{"compound": "orthorhombic tellurium hexafluoride", "method": "r2SCAN+rVV10", "b-axis hole mass mh,b [mₑ]": 7.7, "hole effective mass along the c axis [mₑ]": 17, "a-axis hole mass mh,a [mₑ]": 25}
{"compound": "Zn3Ga6Sn", "space_group": "Cmc2_1, #36", "system": "119Sn Mössbauer effect", "method": "r2SCAN meta-GGA", "Sn IS vs. CaSnO3 or SnO2 [mm/s]": 2.53, "Sn quadrupole splitting [mm/s]": 0.98, "Sn-site Vzz [×10²¹ V/m²]": -10.8, "asymmetry parameter η of the Sn EFG tensor": 0.75}
{"compound": "SrLaY2Co", "space_group": "P4/mmm", "method": "r2SCAN meta-GGA", "formation energy per atom [eV atom⁻¹]": 0.0}
{"compound": "CsGeAt3", "space_group": "R3m, #160", "method": "r2SCAN+rVV10", "ΔE(VB1–VB2) [eV]": 0.85}
{"compound": "RhCuZn2", "space_group": "I4/mmm, #139", "method": "r2SCAN meta-GGA", "number of electrons in occupied 4d states per Rh atom": 8.9, "barycentre of the filled part of the Rh 4d band referenced to the Fermi energy [eV]": -2.40, "number of electrons in occupied 3d states per Cu atom": 9.8, "barycentre of the filled part of the Cu 3d band referenced to the Fermi energy [eV]": -3.29, "number of electrons in occupied 3d states per Zn atom": 10, "barycentre of the filled part of the Zn 3d band referenced to the Fermi energy [eV]": -7.48}
{"compound": "CaCoP4O12", "space_group": "C2/c, #15", "method": "r2SCAN+U", "single-crystal elastic constant C11 [GPa]": 86.4, "single-crystal elastic constant C12 [GPa]": 31.7, "single-crystal elastic constant C13 [GPa]": 28.8, "single-crystal elastic constant C22 [GPa]": 123, "single-crystal elastic constant C23 [GPa]": 52.3, "single-crystal elastic constant C33 [GPa]": 66.9}
{"compound": "Mn3NiPt4", "space_group": "I4/mmm, #139", "method": "r2SCAN meta-GGA", "partial DOS of Mn 3d states at EF per eV and Mn atom": 0.21, "partial DOS of Ni 3d states at EF per eV and Ni atom": 0.66, "partial DOS of Pt 5d states at EF per eV and Pt atom": 0.29}
{"compound": "CeNiSn", "space_group": "P63/mmc", "method": "r2SCAN meta-GGA", "minimum nickel–tin bond distance d_min [Å]": 2.61, "minimum cerium–nickel bond distance d_min [Å]": 3.23}
{"compound": "RbTl2CaCl5", "space_group": "Immm, #71", "method": "r2SCAN+rVV10", "m*_DOS (electrons) [mₑ]": 2.8, "conduction band effective density of states Nc at 300 K [cm^-3]": 1.1e+20, "ΔE to next CB [eV]": 0.20, "hole mass [mₑ]": 0.95, "density of states effective mass of holes [mₑ]": 1.4, "VB effective density of states at 300 K [cm^-3]": 4.2e+19}
{"compound": "Ca2Mg5Si8O22(OH)2", "space_group": "C2/m", "method": "r2SCAN shifted to the HSE06 gap", "direct absorption onset at α = 1 μm⁻¹ [eV]": 7.18, "calculated onset–gap separation (E_onset − E_gap) [eV]": 0.31, "direct absorption onset at α = 10 μm⁻¹ [eV]": 8.50, "α_direct at λ = 589 nm [per μm]": 0.00, "maximum theoretical PV efficiency for a 0.5-micrometer-thick absorber (direct absorption only) [%]": 0.0}
{"compound": "scandium iodide", "space_group": "R-3, #148", "method": "r2SCAN+rVV10", "⟨q_Bader⟩(Sc) [e]": 1.80, "⟨q_Bader⟩(I) [e]": -0.60}
{"compound": "Zr2TaFe", "space_group": "P4mm", "method": "r2SCAN with spin–orbit coupling", "magnetocrystalline anisotropy energy per unit volume [MJ/m³]": 0.68, "magnetocrystalline anisotropy (MCA) [meV per magnetic atom]": 0.32, "anisotropy field [T]": 8.4, "κ (magnetic hardness)": 4.56, "theoretical maximum energy product [kJ/m³]": 8, "spin magnetization μ₀M [T]": 0.20}